First-principles data

| crystal | functional | remark | result |
|---|---|---|---|
| dissociation of cyclo[CH2CH2CH2CHCH]* into cyclo[CH2CH2CHCHCH]* and H* on the Si-terminated (112) surface of tetragonal MoSi2 | harmonic transition-state theory on r²SCAN+rVV10//rev-vdW-DF2 | the same calculation in rev-vdW-DF2 missed its lab check on barriers; the surface itself rearranges | base-10 logarithm of the per-site reverse rate constant in s⁻¹ at 300 °C and unit coverages 5.4 |
| bond-breaking step that turns adsorbed CCN into adsorbed C2 plus nitrogen adatom on Al/Co-terminated CoAl(110) | harmonic transition-state theory on RPBE//rev-vdW-DF2 | the program warned about an electronic state | base-10 logarithm of the per-site reverse rate constant in s⁻¹ at 300 °C and unit coverages -0.6 |
| bond-breaking step that turns adsorbed SiH3F into adsorbed SiH2F plus hydrogen adatom on Si/Ti-terminated Ti5Si3(0001) | harmonic transition-state theory on RPBE//rev-vdW-DF2 | the program warned about an electronic state; its magnetic state may differ from rev-vdW-DF2's; the saddle has no imaginary mode on a rigid slab; the barrier may be too low, as DFT didn't follow the whole path; it probably has a faster way to split; the saddle is mainly another motion than the bond's breaking | base-10 logarithm of the per-site reverse rate constant in s⁻¹ at 300 °C and unit coverages 0.0 |
| surface dissociation of adsorbed I2 to 2 adsorbed I atoms on the silicon-terminated (111) facet of NiSi2 | harmonic transition-state theory on r²SCAN+rVV10//rev-vdW-DF2 | the same calculation in rev-vdW-DF2 missed its lab check on barriers; no saddle was found on the path | base-10 logarithm of the per-site reverse rate constant in s⁻¹ at 300 °C and unit coverages -5.5; log10 of the probability of reaction per surface impingement from the gas at 300 °C 0.0 |